{"compound": "titanium–antimony neutral-atom pair in isolation", "system": "most stable electronic state found", "method": "scalar-relativistic r²SCAN", "highest occupied orbital eigenvalue ε_H at 2 Å [eV]": -4.55, "highest occupied orbital eigenvalue ε_H at 2.2 Å [eV]": -4.48, "highest occupied orbital eigenvalue ε_H at 2.4 Å [eV]": -4.27}
{"compound": "F at the asymmetric 35.4° grain boundary (1 -4 1)/(-11 -4 5) (Σ27) in L12 Al3Sc", "system": "lowest-energy configuration found, 1.88 solute atoms/nm²", "method": "r2SCAN", "remark": "not checked against measurements; the solute changed the boundary's structure", "average ΔE_seg per solute relative to the lowest-energy bulk site in Al3Sc (negative values favor segregation) [eV]": -2.06}
{"compound": "wurtzite GaN with Zn on 12.5% of the cation sites and Si on 12.5% of the cation sites", "system": "stress-free, one quasi-random Ga36Zn6Si6N48 cell", "method": "r2SCAN", "remark": "the same calculation in HSE06 missed its lab check", "computed band gap (counting any defect levels) [eV]": 1.70}
{"compound": "O2-on-Se defect in unsupported monolayer InSe", "method": "r²SCAN+rVV10", "remark": "a lower bound, as the guest's own compounds aren't counted; not checked against measurements", "formation energy of the neutral defect under In-rich conditions, with μ_O referenced to O2 gas [eV]": -4.19, "formation energy of the neutral defect under Se-rich conditions, with μ_O referenced to O2 gas [eV]": -2.99}
{"compound": "Si", "system": "B interstitial defect, 1×10²⁰ cm⁻³ of defects in the +1 charge state, neglecting phonon-carrier scattering", "method": "PBEsol (partly with r²SCAN force constants) + T-matrix and Boltzmann transport", "remark": "the same calculation in r2SCAN missed its lab check on dopants that give free carriers; from a small supercell, whose images affect the defect strongly", "phonon thermal conductivity degradation (T = 300 K) [%]": 28, "300 K thermal resistivity rise due to defects [m K/kW]": 2.9}
{"compound": "the gas-phase ion-pair formation e⁻ + Ir(OH) → Ir⁺ + OH⁻ + e⁻", "method": "B2GP-PLYP-D3(BJ)//ωB97X-D3(BJ)", "remark": "not checked against measurements; a ground state's spin is unsure", "thermochemical threshold at 0 K [eV]": 10.38}
{"compound": "gas-phase dissociative electron attachment e⁻ + GaMe2(OSiH3) → GaMe2 + SiH3O⁻", "method": "B2GP-PLYP-D3(BJ)//ωB97X-D3(BJ)", "remark": "not checked against measurements", "thermochemical threshold at 0 K [eV]": 1.82}
{"compound": "(Sc, H) co-doped anatase TiO2 (1 Sc_Ti + 1 H_i in 16 f.u.)", "system": "relaxed to zero stress, lowest-energy configuration sampled", "method": "HSE06 on r²SCAN+rVV10 geometries", "remark": "the same calculation in r2SCAN+rVV10 missed its lab check; the rutile cell can't hold a distortion that may lower it; these methods wrongly put other TiO2 phases below rutile", "E_rel (rutile reference) [meV per formula unit]": -79.7}
{"compound": "(2×2)-O_hcp/Ru(0001) at θ_O = 0.25", "system": "F atom (in C4F5; bonded to C; F-C 1.31 Å) of reacted hexafluorobutadiene (split into F (on Ru) and C4F5 (on O and Ru)), 0.99 nm⁻² coverage", "method": "PBEsol ΔSCF on r²SCAN+rVV10 geometries", "remark": "its lab check passed, but had no case like this; other products may be lower", "F 1s binding energy (referenced to the Fermi level, calibrated to one measured line) [eV]": 686.71}
{"compound": "porous carbon-doped oxide (SiCOH) with a methyl-to-silicon ratio of 2:3 (Si27C18O45H54 supercell)", "system": "one Kr atom, lowest-energy interstitial site of one cell, centre 3.13 Å from the nearest pristine host atom, shortest contact with the host Kr···H 3.15 Å", "method": "r²SCAN on r²SCAN+rVV10 geometries", "remark": "not checked against measurements; the glass is a bond-switching model", "E_sol (vs. free gas, < 0 if bound) [eV]": -0.06}
{"compound": "sublimation Ti2(C3H9NSi)2(C5H4Me)2Cl2(s) → Ti2(C3H9NSi)2(C5H4Me)2Cl2(g) (C3H9NSi has SMILES C[Si](C)(C)[N-2])", "system": "molecular crystal, space group P-421c, Z = 4 in the primitive cell", "method": "PBE0-D4//rev-vdW-DF2", "remark": "the same calculation in rev-vdW-DF2 missed its lab check on differences between like compounds", "static energy of sublimation ΔE_sub, phonons and molecular vibrations excluded [kJ mol⁻¹]": 126.4, "ΔH_sub(298 K) estimated as ΔE_static − 2RT [kJ mol⁻¹]": 121.4, "DFT-D4 dispersion term in the electronic sublimation energy [kJ mol⁻¹]": 135.4}
{"compound": "parallel-plate capacitor of wurtzite-type AlN(0001) with both Ag(111) plates grounded", "system": "film thickness 8 cation planes, face-centered cubic silver strained in-plane to match the film, atomically sharp interfaces, single-domain state", "method": "r²SCAN+rVV10", "remark": "the same calculation in HSE06 missed its lab check; the electrode is strained by up to 5.3%; an electrode reconstructed", "n-type Schottky barrier with polarisation pointing away from the interface [eV]": 3.84, "electron injection barrier at the electrode to which the polarization points [eV]": 2.55, "φ_Bp at the interface where P points from the electrode into the film [eV]": 1.06, "p-type SBH (polarization into the interface) [eV]": 2.34}
{"compound": "amorphous Ga-Zn oxide (Ga:Zn = 2:1)", "system": "O atom (neighbours Zn at 1.87 Å (which has 5 O), Zn at 1.89 Å (4 O), Zn at 1.93 Å (4 O); 2.31 Å from the defect) at interstitial H (charge 0; as H on metal; nearest metals Zn at 1.8 Å, Zn at 1.9 Å, Zn at 2.8 Å, Zn at 3.1 Å and Ga at 3.3 Å)", "method": "LAK on r²SCAN geometries", "remark": "a learned potential made the glass; this form is never the stable one in HSE06", "oxygen-17 isotropic hyperfine coupling (HFC) [MHz]": -69.0, "smallest-magnitude principal value of the ¹⁷O hyperfine tensor [MHz]": -33.0, "intermediate-magnitude ¹⁷O A-tensor principal component [MHz]": -34.0, "largest-magnitude ¹⁷O A-tensor principal component [MHz]": -139}
{"compound": "uncovered (111) face of copper", "system": "intact adsorbed HNMe2, 1.14 nm⁻² coverage", "method": "r²SCAN on r²SCAN+rVV10 geometries", "work function of the adsorbate-covered surface [eV]": 3.72}
{"compound": "gaseous BO2⁺", "system": "triplet, cation of: boron dioxide", "method": "ωB97X-D3(BJ)", "Hirshfeld charge on B [e]": 0.72, "Hirshfeld atomic charge of each O [e]": 0.14, "Hirshfeld spin population on the B atom": 0.06, "unpaired spin population on each oxygen from Hirshfeld analysis": 0.97}
{"compound": "gallium–gold neutral-atom pair in isolation", "system": "CM-frame energies, classical scattering off the repulsive wall of the lowest electronic state found", "method": "scalar-relativistic PBE0", "remark": "not checked against measurements", "momentum transfer cross-section σ_mt at a collision energy of 100 eV [Å²]": 4.72, "momentum transfer cross-section σ_mt at a collision energy of 300 eV [Å²]": 3.07, "momentum transfer cross-section σ_mt at a collision energy of 1000 eV [Å²]": 1.72, "momentum transfer cross-section σ_mt at a collision energy of 3000 eV [Å²]": 0.962}
{"compound": "wurtzite Al0.67Sc0.33N with B on 16.7% of the cation sites", "system": "stress-free, one quasi-random Al24Sc16B8N48 cell", "method": "PBEsol", "remark": "the same calculation in r2SCAN+rVV10 missed its lab check", "ε_∞ perpendicular to c": 5.81, "ion-clamped dielectric constant parallel to c": 5.97}
{"compound": "reaction Rh(C2H4)2(Cp)* + H* → Rh(C2H4)2* + CpH* on Al/Rh-terminated RhAl(110)", "method": "harmonic transition-state theory on RPBE//rev-vdW-DF2", "remark": "the path may rise further; only an estimate, as no saddle converged", "log10(k_f/s⁻¹) at 200 °C, per site at unit coverages": -3.1, "log10(k_f/s⁻¹) at 300 °C, per site at unit coverages": -0.3, "log10(k_f/s⁻¹) at 400 °C, per site at unit coverages": 1.6, "log10 of the reverse reaction rate per site in s⁻¹ at unit coverages and 300 °C": -6.2}
{"compound": "TaN", "space_group": "P-6m2", "system": "free-standing 1.07 nm diameter [0001] nanowire, 24 atoms per repeat, as Ta12N12", "method": "r2SCAN", "remark": "magnetic here, unlike the bulk, perhaps spuriously; functionals differ widely on its moments", "largest atomic moment, m_max [μ_B]": 0.44, "minimum local magnetic moment (negative if antiparallel to the largest) [μ_B]": -0.44, "Σμ_i over all atoms in the 24-atom cell [μ_B]": 0.00}
{"compound": "glassy Ga2O3", "system": "Ga atom (bonded to 5 O; to 6 O without the defect; 2.22 Å from the defect) at an O vacancy holding one H (charge +1; as H on metal; the missing O was bonded to 4 Ga; nearest metals Ga at 1.8 Å, Ga at 2.1 Å, Ga at 2.2 Å, Ga at 2.3 Å and Ga at 3.4 Å)", "method": "HSE06 on r²SCAN geometries", "remark": "such values missed their lab check; a learned potential made the glass", "nuclear quadrupole coupling constant C_Q of ⁷¹Ga [MHz]": -18.3}
{"compound": "restructured amorphous Si3N4 with fluorine and NH", "system": "one impact of a neutral 50 eV Ar atom, incident along the normal, on a line that passes 1.77 Å from H 0.7 Å above the top and 1.30 Å from N at the top, slab at 0 K", "method": "r²SCAN molecular dynamics", "remark": "not checked against measurements; one trajectory, not a mean; a learned potential made the glass", "θ_out of reflected Ar w.r.t. the surface normal [degrees]": 8, "scattering angle of reflected Ar relative to the incident direction [degrees]": 172}
{"compound": "underdense amorphous InGaZnO4 of density 5.53 g/cm³", "system": "O atom (of a hydroxyl; neighbours Ga at 1.86 Å (which has 4 O), Ga at 1.90 Å (4 O); H at 1.033 Å; 1.03 Å from the defect) at interstitial H (charge +1; as a hydroxyl; nearest metals Ga at 2.3 Å, Ga at 2.3 Å, Zn at 2.5 Å, In at 2.9 Å and In at 3.0 Å)", "method": "HSE06 ΔSCF on r²SCAN geometries", "remark": "a learned potential made the glass; includes a lasting rearrangement of the glass; without the cell's charged background, about 0.2 eV higher per unit of positive charge", "O 1s core-level binding energy shift relative to the O average in the defect-free film [eV]": 1.37}
{"compound": "gaseous Al(OSiMe3)3", "method": "PBE0-D3(BJ)", "permanent dipole moment [D]": 1.07, "HOMO energy level [eV]": -7.85, "computed frontier orbital energy gap [eV]": 7.20, "zero-point vibrational energy (ZPVE) [kJ mol⁻¹]": 912.3, "standard absolute molar entropy, 298 K [J/(mol K)]": 756, "harmonic wavenumber of the most intense infrared absorption [cm^-1]": 1074}
{"compound": "amorphous In-Ga-Zn oxide (In:Ga:Zn = 2:2:1)", "system": "In atom (bonded to 5 O; to 6 O without the defect; 3.27 Å from the defect) at interstitial H (charge +1; as a hydroxyl; nearest metals In at 2.5 Å, In at 2.7 Å, In at 2.7 Å, In at 2.7 Å and Zn at 2.7 Å)", "method": "r2SCAN", "remark": "not checked against measurements; a learned potential made the glass; includes a lasting rearrangement of the glass; without the cell's charged background, about 0.2 eV higher per unit of positive charge; with the core hole its sign may differ", "initial-state In 1s core-level binding energy shift relative to the In average in the defect-free film [eV]": 0.13, "initial-state indium 1s core-electron binding energy minus that of the same atom without the defect [eV]": -0.06}
{"compound": "(210) slab in vacuum with 14 cation layers cleaved from bulk rock-salt MgO (space group Fm-3m)", "system": "bare surfaces", "method": "r²SCAN+rVV10", "remark": "not checked against measurements", "⟨q_Bader⟩ of cations in cation layer 7 (surface layer = 1, average of both faces) [e]": 1.67}
{"compound": "B-Ta2O5", "system": "W replacing Ta", "method": "DD-RSH-CAM", "W–O nearest-neighbour bond length for charge +1 [Å]": 1.74, "W displacement from the ideal lattice site, charge state +1 [Å]": 0.02, "W–O nearest-neighbour bond length for charge 0 [Å]": 1.75, "W displacement from the ideal lattice site, charge state 0 [Å]": 0.05, "W–O nearest-neighbour bond length for charge -1 [Å]": 1.87, "W displacement from the ideal lattice site, charge state -1 [Å]": 0.09}
{"compound": "α-Al2O3", "space_group": "R-3c", "system": "Al vacancy defect complexed with C replacing Al, charge +2, spin 2, about C1 symmetry, nucleus: Al with 6 O at 1.82 to 2.05 Å, 1.89 Å from the atom with the most spin", "method": "r²SCAN on HSE06 geometries", "remark": "the ground state is unsure; the isotropic part lacks core polarization", "isotropic hyperfine parameter a for ²⁷Al [MHz]": -6.14, "axial part b of the aluminum-27 hyperfine interaction (A∥ = A_iso + 2b) [MHz]": 0.21}
{"compound": "glassy In2O3", "system": "In atom (bonded to 5 O and 1 H; to 6 O without the defect; 2.14 Å from the defect) at an O vacancy holding one H (charge +1; as H on metal; the missing O was bonded to 3 In; nearest metals In at 1.9 Å, In at 2.3 Å, In at 2.4 Å, In at 3.4 Å and In at 4.0 Å)", "method": "HSE06 on r²SCAN geometries", "remark": "such values missed their lab check, which had only other elements; a learned potential made the glass", "¹¹⁵In NQCC (C_Q) [MHz]": -357}
{"compound": "H/O/TiN(111) with a full O layer on the next-layer N sites and an H:O ratio of 1:3, H sitting on O", "system": "dicarbonyl(cyclopentadienyl)(ethyl)ruthenium adsorbed, 0.93 nm² supercell", "method": "transition-state theory on rev-vdW-DF2//r²SCAN+rVV10", "remark": "not checked against measurements", "molecular desorption activation energy from the local Arrhenius slope at 250 °C [eV]": 0.69, "base-10 logarithm of the rate constant for desorption of the intact molecule in s⁻¹ at 150 °C": 10.0, "base-10 logarithm of the rate constant for desorption of the intact molecule in s⁻¹ at 250 °C": 11.6, "base-10 logarithm of the rate constant for desorption of the intact molecule in s⁻¹ at 350 °C": 12.7}
{"compound": "gaseous IO⁻", "system": "singlet, anion of: iodine monoxide", "method": "ωB97X-D3(BJ)", "E_ZPE [eV]": 0.039, "ω_harm [cm^-1]": 632}
{"compound": "Ta36Al54N10 as a non-crystalline solid", "system": "melt-quenched, frozen ions", "method": "LDA + Kubo-Greenwood on PBEsol geometries", "remark": "the same calculation in r2SCAN missed its lab check on glasses; a learned potential made the glass", "ρ_0 [micro-ohm cm]": 191}
{"compound": "amorphous InGaZnO_x (In/Ga/Zn molar ratio 4/2/3)", "system": "O atom (neighbours Zn at 2.09 Å (which has 4 O), In at 2.16 Å (5 O), In at 2.17 Å (6 O), In at 2.22 Å (5 O); 2.58 Å from the defect) at an O vacancy holding one H (charge +1; as H on metal; the missing O was bonded to 3 In and 1 Zn; nearest metals In at 2.1 Å, In at 2.3 Å, Zn at 2.4 Å, In at 2.7 Å and Zn at 3.1 Å)", "method": "r2SCAN", "remark": "not checked against measurements; a learned potential made the glass; without the cell's charged background, about 0.2 eV higher per unit of positive charge; with the core hole its sign may differ", "initial-state O 1s core-level binding energy shift relative to the O average in the defect-free film [eV]": 0.08, "initial-state oxygen 1s core-electron binding energy minus that of the same atom without the defect [eV]": 0.46}